Calculated properties

When an extra In atom in ordinary-density amorphous SiO₂ built by bond switching (charge: +1, configurational average over supercells) is calculated with DD-PBE0 on r²SCAN geometries (remark: not checked against measurements; the glass is a bond-switching model), the migration energy barrier to a distance of 10 Å, referenced to the lowest site is 1.12 eV.
When La-doped monoclinic ZrO₂ (P21/c) with La on 6.25% of cation sites and charge-compensating vacancies on 1.56% of O sites (on a (111) polar-phase template at -3% epitaxial strain, in its own energetically favored orientation, one Zr₃₀La₂O₆₃ quasirandom configuration) is calculated with PBEsol (remark: not checked against measurements), the mean static dielectric constant at fixed strain is 22.1, the clamped out-of-plane static permittivity, long axis ≈55° and twofold axis ≈55° from the film normal, normal within its acute angle is 24.2, the one third of the trace of the optical dielectric tensor is 5.31, the lowest principal static κ at fixed strain is 17.1, the intermediate principal static κ at fixed strain is 22.4 and the highest principal component of the static clamped-strain permittivity is 26.8.
When single Zr atom on freestanding 1H-WS₂ monolayer with an S divacancy formed by removing the top and bottom S atoms of one column is calculated with RPBE on r²SCAN+rVV10 geometries (remark: not checked against measurements), the penetration barrier through the sheet from the landing site is 5.28 eV.
We ran harmonic transition-state theory on r²SCAN+rVV10//rev-vdW-DF2 on the dissociation of adsorbed SiBr into adsorbed Br and Si on W(110) (remark: the same calculation in rev-vdW-DF2 missed its lab check on barriers; the saddle is mainly another motion than the bond's breaking) and found that its decadic logarithm of the forward rate coefficient in s⁻¹ at 200 °C is 8.9, its decadic logarithm of the forward rate coefficient in s⁻¹ at 300 °C is 9.5, its decadic logarithm of the forward rate coefficient in s⁻¹ at 400 °C is 9.9 and its log10 of the reverse rate coefficient in s⁻¹ per surface site at 300 °C, for unit coverages of the reacting species is 1.3.
We ran PBEsol on monolayer In₂S₃ in the α-In₂Se₃ structure (uniform polarization reversal at fixed lattice) (remark: not checked against measurements) and found that its switching barrier is 29.70 meV per 5-atom cell.
We ran rev-vdW-DF2 on CN adsorbed on Ir(111) with a precoverage of 7.8 CH nm⁻² (periodic surface cell of 1.03 square nanometres) and found that its Bader charge on the adsorbate (net) is -0.50 e, its ΔΦ_ads is 0.97 eV and its highest unscaled harmonic adsorbate frequency ω_max is 2094 cm⁻¹.
When Sb_Ru in Ru(0001) (site depth 4.2 Å) is calculated with RPBE on rescaled rev-vdW-DF2 geometries (remark: the same calculation in rev-vdW-DF2 missed its lab check on pure metals), the E_form(Sb_Ru) with respect to SbH₃(g) − 3/2 H₂(g) and solid Ru is -0.04 eV.
We ran r²SCAN+rVV10 on polar orthorhombic (Pca21) Hf0.5Zr0.5O2 with Sc on 6.25% of the cation sites, compensating vacancies on 1.56% of the O sites and uncompensated vacancies on 1.56% of the O sites (stress-free, one quasi-random Hf15Zr15Sc2O62 cell, uniform polarization reversal through the tetragonal structure) and found that its average volume per cation in the transition-state structure is 33.43 Å^3 and its calculated electronic band gap (at the transition state) is 1.6 eV.
We ran LDA on HfO₂ with the monoclinic P21/c structure and 6.25% cationic substitution by Ce (on a (111) polar-phase template at -1% epitaxial strain, in its own energetically favored orientation, one Hf₃₀Ce₂O₆₄ quasirandom configuration) (remark: not checked against measurements; the monoclinic phase is strongly distorted) and found that its mean static dielectric constant at fixed strain is 25.6, its clamped out-of-plane static permittivity, long axis ≈55° and twofold axis ≈55° from the film normal, normal within its acute angle is 23.9, its one third of the trace of the optical dielectric tensor is 5.14, its lowest principal static κ at fixed strain is 16.8, its intermediate principal static κ at fixed strain is 22.7 and its highest principal component of the static clamped-strain permittivity is 37.5.
When B2 ScZn (space group No. 221) (r2SCAN-relaxed structure) is calculated with HSE06, the average carrier speed at the Fermi level is 6.33 ×10⁵ m/s.
When the aqueous cleavage of the Ge-O bond of GeCl(OH)2-OGeH3 (a cluster model of GeO2) by OH⁻ (3 further explicit waters, etchant at 1 mol/L, associative path) is calculated with ωB97M-V/SMD//B3LYP-D4 (remark: this method missed its lab check), the ΔG(separated reactants → product complex) at 25 °C is -41.4 kJ/mol.
When bis(ethylcyclopentadienyl)ruthenium adsorbed on a full inhibitor layer of HCOOH (bound by HCOOH + OH* → CHO2* + H2O; 4.1 per nm²), less one molecule per cell, on amorphous SiO2 with 4.1 OH per nm² (1.45 nm² cell, gas at 10 Pa) is calculated with transition-state theory on HSE06-D3(BJ)//r²SCAN+rVV10 (remark: not checked against measurements; one patch of a glass that a learned potential made; the slab has a lower form; with estimated vibrations), the log10 θ_mol,eq (fractional, non-reactive) at 250 °C is -6.5.